Calculated properties

- bare Mo(110) surface, surface Mo atom (bonded to 10 Mo, and to Br of the adsorbate; level with the adsorbate-free surface's top heavy atom; one of 6 alike) beside reacted Br2 (split into 2 × Br (on Mo)), 0.89 nm⁻² coverage: r2SCAN+rVV10 (remark: other products may be lower) shortest bond length Mo-Mo 2.65 Å, longest bond length Mo-Mo 3.16 Å, bond length Mo-Br (to the adsorbate) 2.70 Å